formula, system, functional, (+/0) level relative to the valence band maximum [eV], (+/0) level's depth below the conduction band minimum [eV]
ZnTe, Te_i center, HSE06, 0.39, 1.93